DFT results

[r2SCAN+rVV10] polar o-phase of Hf0.5Zr0.5O2 (Pca2₁), (001) film, -3% biaxial strain, Hf16Zr16O64 SQS cell, single domain, axis 1 = long axis, axis 3 ∥ P (fluorite reference) (remark: functionals disagree widely): frozen-ion piezoelectric constant e33 = 0.70 C/m², internal-strain contribution to the piezoelectric constant e33 = -1.25 C/m²
[HSE06 on r2SCAN geometries] amorphous phase of In-Ga-Zn-O with 3:1:1 cation stoichiometry, In atom (bonded to 7 O; to 6 O without the defect; 3.44 Å from the defect) at interstitial H (charge -1; as H on metal; nearest metals Ga at 1.6 Å, Ga at 2.1 Å, Ga at 3.1 Å, In at 3.2 Å and In at 3.2 Å) (remark: such values missed their lab check, which had only other elements; a learned potential made the glass; usually not the lowest form at this charge): ¹¹⁵In quadrupole coupling C_Q (eQV_zz/h) = 228 MHz
[r2SCAN on r2SCAN+rVV10 geometries] polar o-phase (Pca21) ZrO2 (110) film with 8 layers of metal ions and vacuum on both sides, top and bottom surfaces each losing 3 O per 37 Å² cell and gaining 2 F per O lost, polar direction c (remark: not checked against measurements; it may have no barrier to the lower form; only metastable): surface formation energy (mean of both faces, relative to the crystal and free HF and H2O at 0 K) = -0.97 J m⁻², energy measured from bulk monoclinic (P21/c) and reservoirs of free HF and H2O at 0 K = -231.5 meV per cation, oxygen-to-fluorine substitution energy of the bare film per O replaced by 2 F (reactant HF, byproduct H2O, negative if favorable) = -2.029 eV, unsigned vacuum potential jump ΔV_vac between opposite faces = 0.13 eV
[r2SCAN with half a core hole] amorphous phase of In-Ga-Zn-O with 3:1:2 cation stoichiometry, O atom (neighbours Zn at 2.02 Å (which has 4 O), Ga at 2.10 Å (5 O), In at 2.22 Å (6 O), In at 2.24 Å (6 O)), undefected host, quenched structure no. 2, broadening width 1 eV, energies corrected to reproduce the experimental peak in ZnO (remark: not checked against measurements; a learned potential made the glass): X-ray absorption cross-section σ at O K-edge peak 1 of 3 = 1.00 Mb, O K-edge XANES peak height (absolute cross section, 2nd of 3 peaks) = 1.04 Mb, O K-edge absorption cross section at the 3rd of 3 peaks = 0.91 Mb
[RPBE] CO on O-precovered Mo(110) (half monolayer, threefold hollows, 2×1 periodicity), adsorbed as the whole molecule, 0.89 per square nanometre: min. d(C–Mo), adsorbate C to surface Mo = 2.04 angstrom
[rev-vdW-DF2] loss of one H atom from adsorbed CH4 to the Al/Rh-terminated RhAl(110) surface, leaving CH3* and H* (remark: not checked against measurements): ΔE_r (each adsorbed species calculated separately) = 0.16 eV
[r2SCAN+rVV10] ilmenite-type YScO3, stress-free, space group R-3 (remark: not checked against measurements; the ilmenite-type cell's phonons weren't tested): shortest lattice parameter = 5.532 angstrom, intermediate lattice parameter = 5.532 angstrom, length of the longest unit-cell vector = 14.653 angstrom, volume per f.u. = 64.73 Å3, maximum ionic displacement relative to the ideal sites = 0.14 angstrom
[LDA on r2SCAN+rVV10 geometries] shorted metal-ferroelectric-metal structure of Pca2_1 Hf0.5Zr0.5O2(001) with V(110) as top and bottom electrodes, film: 8 cation layers, ordered alloy, single domain, electrodes: BCC V strained to film, interfaces: abrupt, polarization reference: cubic fluorite (remark: the same calculation in HSE06 missed its lab check): conduction-band offset from the electrode Fermi level (P away from the interface) = 0.84 eV, conduction-band offset from the electrode Fermi level (P toward the interface) = 0.45 eV, hole barrier height for polarization directed away from the interface = 3.14 eV, p-type Schottky barrier with polarisation pointing towards the interface = 3.54 eV